With r2SCAN, we obtain for Fe2IrB (Cmcm) a mean Bader charge (Fe) of 0.54 e, a mean Bader charge (Ir) of -0.69 e and a mean Bader charge (B) of -0.40 e.

With r²SCAN+rVV10, we obtain for MgH4S2Cl2 (C2/m) an energy above hull of 57 meV/atom, a cohesive energy of 3.02 eV/atom and a density of 1.84 g/cm³.